First-principles data

Q: What does PBEsol give for TiW2Ta3 in Cmm2, no. 35 (remark: without LO-TO splitting)?
A: The highest Γ-point phonon frequency is 198 cm⁻¹.

Task: estimate the PBEsol result for CuNiSb2 in P-3m1, no. 164 (remark: without LO-TO splitting).
Answer: highest Γ-point phonon frequency 240 cm⁻¹

Q: What does PBEsol give for SiN2 in Pa-3 (remark: without LO-TO splitting)?
A: The highest Γ-point phonon frequency is 1023 cm⁻¹.

Q: What does MACE-MPA-0 (machine-learned potential) give for Sc2GeSe in R-3m, no. 166 (remark: without LO-TO splitting)?
A: The highest Γ-point phonon frequency is 224 cm⁻¹.

Task: estimate the HSE06 result for ordered TiPtNiIn0.5Al0.5 in P-4m2, no. 115 (remark: without LO-TO splitting).
Answer: highest Γ-point phonon frequency 320 cm⁻¹

Task: estimate the r2SCAN+D3(BJ)-ATM result for K2GaInO4 in P2/m (remark: without LO-TO splitting).
Answer: highest Γ-point phonon frequency 549 cm⁻¹

Task: estimate the BEEF-vdW result for CuAgHf in I4mm, no. 107 (remark: without LO-TO splitting).
Answer: highest Γ-point phonon frequency 168 cm⁻¹

Q: What does PBEsol give for Sr2LiNSe in P4/mmm, no. 123 (remark: without LO-TO splitting)?
A: The highest Γ-point phonon frequency is 532 cm⁻¹.

Q: What does HISS give for CuTaTi in P4/nmm, no. 129 (remark: without LO-TO splitting)?
A: The highest Γ-point phonon frequency is 262 cm⁻¹.

Q: What does HSE06 give for PbPdBaSi2 in I4mm, no. 107 (remark: without LO-TO splitting)?
A: The highest Γ-point phonon frequency is 261 cm⁻¹.

Q: What does BEEF-vdW give for AgNi2AlO4 in I-42m (remark: doubtful: the cells may differ in a second way, such as a distortion that only some of them made, so their differences needn't come from the stated change; without LO-TO splitting)?
A: The highest Γ-point phonon frequency is 687 cm⁻¹.

Task: estimate the r²SCAN result for GaIn2Y2N5 in R-3m, no. 166 (-2.25% isotropic strain within the (10-10) plane) (remark: without LO-TO splitting).
Answer: highest Γ-point phonon frequency 620 cm⁻¹